AM05 run on Na5Li3O4 in P-43m (remark: doubtful: it includes the strain energy of another functional's geometry) finished: enthalpy of mixing ΔH_mix from the Fm-3m end members Li2O and Na2O = 114.0 meV per atom
MACE-MPA-0 (machine-learned potential) run on Na3LiO2 in Pn-3m (remark: doubtful: the cell and its end members may not have kept one structure) finished: enthalpy of mixing ΔH_mix from the Fm-3m end members Li2O and Na2O = 89.63 meV per atom